Computed values

## BaNi2MnO6 in P312
r2SCAN results
energy of formation: -1.83 eV/atom

## UTi6P in Pm-3
r2SCAN results
volume: 16.1 Å³/atom